First-principles data

HSE06 on r²SCAN geometries run on Zn2SnO4 (P4122):Ga_Zn 12.5%, 3.1×10²¹ cm⁻³, uncharged dopants in a regular array, each next to 6 oxygen atoms, r2SCAN lattice as before doping, point symmetry 2 at the dopant, SOC ignored (remark: not checked against measurements) finished: computed band gap E_g of the undoped host = 3.228 eV
TASK on r²SCAN geometries run on InP (F-43m) with Hg on 3.12% of the In sites (6.1×10²⁰ cm⁻³), periodic array of neutral dopants, at the undoped r2SCAN+rVV10 lattice, no spin-orbit coupling (remark: not checked against measurements) finished: computed band gap E_g of the undoped host = 1.814 eV
DFT-r2SCAN run on P42/mnm SnO2 containing 5.7×10²⁰ As atoms/cm³ in place of 2.08% of the Sn atoms, neutral dopants in a periodic supercell, undoped r2SCAN lattice parameters, without SOC (remark: not checked against measurements) finished: computed band gap E_g of the undoped host = 1.787 eV
TASK on r²SCAN+rVV10 geometries run on MoTe2 (2H polytype, P63/mmc) containing 2.6×10²⁰ Br atoms per cm³ on 1% of its Te lattice sites, bulk layered host, neutral dopants in periodic supercell geometry, lattice held at undoped r2SCAN+rVV10 values, site sym. m, w/o SOC (remark: not checked against measurements) finished: computed band gap E_g of the undoped host = 1.086 eV
LAK on r²SCAN geometries run on Mg-substituted GaAlAs2 (P-4m2, 6.25% of Ga atoms replaced, dopant density 6.8×10²⁰ cm⁻³), non-SOC calculation, ordered alloy host at its undoped r2SCAN lattice constants, periodic neutral impurity array (remark: not checked against measurements) finished: computed band gap E_g of the undoped host = 1.811 eV
TASK on r²SCAN geometries run on substitutionally Al-doped MgZnO2 (Pmc21, 6.25% of Zn sites, 1.3×10²¹ cm⁻³), non-SOC calculation, ordered alloy host at its undoped r2SCAN lattice constants, periodic neutral impurity array (remark: not checked against measurements) finished: computed band gap E_g of the undoped host = 3.779 eV
TASK on r²SCAN geometries run on chlorine-doped Ga2O3 in the α (R-3c) phase (Cl on 4.17% of O sites, 2.6×10²¹ Cl atoms per cm³), neutral dopants in a periodic supercell, undoped r2SCAN lattice parameters, without SOC (remark: not checked against measurements) finished: computed band gap E_g of the undoped host = 4.581 eV
HSE06 on r²SCAN geometries run on P63mc phase of ZnO incorporating 2.6×10²¹ Mo atoms per cm³ in place of 6.25% of its Zn atoms, neutral dopant superlattice, lattice fixed at the undoped r2SCAN value, C_s site, without SOC (remark: not checked against measurements) finished: computed band gap E_g of the undoped host = 2.514 eV